Q: What does HISS give for a (10-11)-oriented HfV6Ge6 surface (P6/mmm, no. 191) (3.9 Å thick film)?
A: The calculated band gap is 0.00 eV.

Q: What does HISS give for the (110) surface of NaCuC2 (P4/mmm) (13.1 Å film)?
A: The calculated band gap is 2.76 eV.

Task: estimate the HSE12 result for a (110)-oriented NbW2Mo surface (F-43m, no. 216) (11.2 Å thick film).
Answer: calculated band gap 0.00 eV

Task: estimate the hybrid DFT (HSE06) result for the (010) surface of PdNiGe2 (P21/m) (7.0 Å film).
Answer: calculated band gap 0.00 eV

Task: estimate the BEEF-vdW result for a (001)-cut slab of Ni2Al5 (about 10 Å thick, with gallium in place of the outermost aluminum).
Answer: calculated band gap 0.00 eV

Q: What does SOGGA11-X give for Rb2InBiBr5Cl (P1, no. 1)?
A: The calculated band gap is 3.88 eV.

Q: What does DFT (r2SCAN) give for MoIr2Co (I4/mmm)?
A: The calculated band gap is 0.00 eV.

Task: estimate the DFT (r2SCAN) result for Fr3KBr3Cl (Amm2).
Answer: calculated band gap 4.41 eV

Q: What does HSE12 give for KGdTe2 (R-3m, no. 166)?
A: The calculated band gap is 1.86 eV.

Q: What does HSE12s give for RuIr (P-6m2)?
A: The calculated band gap is 0.00 eV.

Q: What does mBEEF give for the (001) surface of Sr3Si2As4 (C2/c) (12.4 Å film)?
A: The calculated band gap is 1.50 eV.

Task: estimate the DFT (r2SCAN) result for a (110)-oriented Zr2TiAu surface (P4/mmm, no. 123) (4.4 Å thick film).
Answer: calculated band gap 0.00 eV

Q: What does hybrid DFT (HSE06) give for Ta6RhPt5 (Immm)?
A: The calculated band gap is 0.00 eV.

Q: What does HSE03 give for the (100) surface of La4In2O (I4/mmm) (12.2 Å film)?
A: The calculated band gap is 0.00 eV.

Q: What does hybrid DFT (HSE06) give for a (100)-cut slab of Ta7Mo (thickness ≈ 9 Å, indexed as {110} in the underlying cubic cell)?
A: The calculated band gap is 0.00 eV.

Q: What does HISS give for the (100) surface of Mg2CdZn2Se5 (Imm2) (8.2 Å film)?
A: The calculated band gap is 3.44 eV.

Task: estimate the DFT (PBEsol) result for Fe3Al2 (Fdd2, no. 43).
Answer: calculated band gap 0.00 eV

Q: What does hybrid DFT (HSE06) give for the (010) surface of GdO2 (C2/m) (7.8 Å film)?
A: The calculated band gap is 4.05 eV.

Task: estimate the vdW-DF-C09 result for a (100)-oriented Ti2Pt2In surface (P4/mbm, no. 127) (11.0 Å thick film).
Answer: calculated band gap 0.00 eV

Task: estimate the hybrid DFT (HSE06) result for a (100)-oriented Sr2Ag2Ga surface (C2/c, no. 15) (5.0 Å thick film).
Answer: calculated band gap 0.00 eV

Q: What does HISS give for a (10-10)-oriented ScCuGe surface (P-62m, no. 189) (11.1 Å thick film)?
A: The calculated band gap is 0.00 eV.

Task: estimate the HSE06@PBE result for a sheet of HfZrSSe3 (Cm) (1 layer).
Answer: calculated band gap 1.39 eV

Task: estimate the hybrid DFT (HSE06) result for ScV3Ru4 (P4/mmm).
Answer: calculated band gap 0.00 eV

Q: What does DFT (PBEsol) give for ScRuCo2C (P4/mmm, no. 123)?
A: The calculated band gap is 0.00 eV.